compound & symmetry & case & functional & remark & result \\
\hline
HfTiMoCo & F-43m & - & DFT-r2SCAN & - & unit-cell edge length a 6.270 angstrom \\
Mg$_3$Cu$_8$In & P3m1 & Sn$_{\mathrm{Mg}}$ (next to 12 Cu, 1 In and 3 Mg), 1/9 substitution & DFT-r2SCAN & - & unit-cell edge length a 4.970 angstrom; lattice constant c 7.970 angstrom; mean dopant-site bond length (CN = 16) 2.941 angstrom; change in cell volume per atom 0.848 % \\
Zr3TiTe8 & R-3m & - & r2SCAN+D3(BJ) & - & unit-cell edge length a 7.869 angstrom; lattice constant c 20.81 angstrom; D$_{calc}$ 5.992 g/cc; mean NN distance 2.843 angstrom; average distance from Zr to its 6 nearest neighbors 2.893 angstrom \\
Sb$_3$GaSe$_6$ & Cmc2$_1$ & I$_{\mathrm{Se}}$ (site 1 of 4), 1/24 substitution & rVV10 & - & unit-cell edge length a 11.51 angstrom; b lattice parameter 14.29 angstrom; lattice constant c 6.968 angstrom; d$_{avg}$ (doped site to nearest atom) 2.750 angstrom; change in cell volume per atom 2.063 % \\
Mg5Sc4 & I4/mmm & - & DFT-r2SCAN & - & unit-cell edge length a 9.426 angstrom; lattice constant c 4.764 angstrom \\
WSi & P4/nmm & - & DFT-r2SCAN & - & unit-cell edge length a 3.167 angstrom; lattice constant c 5.578 angstrom; D$_{calc}$ 12.58 g/cc; mean NN distance 2.567 angstrom; shortest interatomic contact 2.567 angstrom \\
alpha-Ti & - & Sr$_{\mathrm{Ti}}$, 3.12% Sr-doped & DFT-r2SCAN & - & unit-cell edge length a 2.966 angstrom; lattice constant c 4.670 angstrom; mean dopant-site bond length (CN = 12) 3.061 angstrom; change in cell volume per atom 2.751 % \\
CoNiPt2 & P4/mmm & - & DFT-PBEsol & - & unit-cell edge length a 2.677 angstrom; lattice constant c 3.599 angstrom; D$_{calc}$ 16.34 g/cc; mean NN distance 2.612 angstrom; average distance from Co to its 12 nearest neighbors 2.634 angstrom; average distance from Ni to its 12 nearest neighbors 2.634 angstrom \\
PdAgZn2 & P4/mmm & Fe substituting for Pd, 1 in 8 & DFT-PBEsol & - & unit-cell edge length a 2.844 angstrom; lattice constant c 7.117 angstrom; mean dopant-site bond length (CN = 12) 2.656 angstrom; change in cell volume per atom -0.379 % \\
Sc2Rh5CuB2 & P4/mbm & Fe substituting for Cu, 1 in 4 & DFT-r2SCAN & - & unit-cell edge length a 9.227 angstrom; lattice constant c 3.049 angstrom; mean dopant-site bond length (CN = 8) 2.578 angstrom; change in cell volume per atom 0.294 % \\
Mg$_2$FeGa$_3$ & P6$_3$/mmc & - & DFT-r2SCAN & - & unit-cell edge length a 5.249 angstrom; lattice constant c 8.222 angstrom \\
ScAgZn2 & F-43m & - & DFT-r2SCAN & - & unit-cell edge length a 6.424 angstrom \\
Sc$_2$MnGe$_2$ & P4/mbm & Mo$_{\mathrm{Mn}}$, 1/6 substitution & DFT-r2SCAN & not the ground state & unit-cell edge length a 6.749 angstrom; lattice constant c 3.995 angstrom; mean dopant-site bond length (CN = 4) 2.645 angstrom; change in cell volume per atom -0.295 % \\
SnGe2As4 & P-42m & - & DFT-r2SCAN & - & unit-cell edge length a 5.532 angstrom; lattice constant c 5.719 angstrom \\
FePd3 & P63/mmc & Cr substituting for Fe, 1 in 6 & DFT-PBEsol & - & unit-cell edge length a 5.442 angstrom; lattice constant c 4.382 angstrom; mean dopant-site bond length (CN = 12) 2.709 angstrom; change in cell volume per atom 0.280 % \\
Zr2Ti4VN7 & Imm2 & C substituting for N (site 2 of 7), 14.3% C & DFT-r2SCAN & - & unit-cell edge length a 3.068 angstrom; b lattice parameter 4.368 angstrom; lattice constant c 21.48 angstrom; mean dopant-site bond length (CN = 6) 2.174 angstrom; change in cell volume per atom 0.985 % \\